| Compound | Symmetry | System | Theory | Remark | Substitutional energy [eV] |
|---|---|---|---|---|---|
| vacancy-ordered double perovskite rubidium hexachloroplatinate | Fm-3m, No. 225 | substitutional Cs impurity at the Rb site (Cs(Rb)), 1-in-8 replacement | PBE | doubtful: it includes the strain energy of another functional's geometry | -0.1 |